{"formula": "AlAs", "case": "point defect Sb_As, neutral", "xc": "PBEsol", "direction-independent on-site spring constant k of antimony [eV/Å²]": 10.5}
{"formula": "zinc-blende InP", "sg": "F-43m", "case": "Sb on P's site, neutral", "xc": "HSE06", "direction-independent on-site spring constant k of antimony [eV/Å²]": 10.7}
{"formula": "ZnO", "case": "point defect Sb_Zn, charge +1", "xc": "r²SCAN", "on-site IFC of Sb (softest axis) [eV/Å²]": 15.7, "Sb self-force constant in the principal direction of intermediate stiffness [eV/Å²]": 16.4, "on-site spring constant k_max of antimony in the direction of greatest stiffness [eV/Å²]": 17.4}
{"formula": "zinc blende Ge0.5Si0.5", "case": "point defect Sb_Si, ordered model, charge +1", "xc": "r²SCAN", "direction-independent on-site spring constant k of antimony [eV/Å²]": 12.0}
{"formula": "zinc-blende InAs", "sg": "F-43m", "case": "Sb on In's site, charge +2", "xc": "PBEsol", "remark": "the host's gap nearly or wholly closes in this functional", "direction-independent on-site spring constant k of antimony [eV/Å²]": 9.4}
{"formula": "zinc-blende BP", "sg": "F-43m", "case": "Sb on B's site, charge +1, 1 unpaired electron", "xc": "PBEsol", "remark": "from a small supercell, whose images affect the defect strongly", "on-site IFC of Sb (softest axis) [eV/Å²]": 20.7, "Sb self-force constant in the principal direction of intermediate stiffness [eV/Å²]": 20.7, "on-site spring constant k_max of antimony in the direction of greatest stiffness [eV/Å²]": 20.9}
{"formula": "bixbyite In2O3", "case": "point defect Sb_In, S6-symmetric In site, charge +2", "xc": "r²SCAN", "on-site IFC of Sb (softest axis) [eV/Å²]": 26.9, "Sb self-force constant in the principal direction of intermediate stiffness [eV/Å²]": 36.7, "on-site spring constant k_max of antimony in the direction of greatest stiffness [eV/Å²]": 36.7}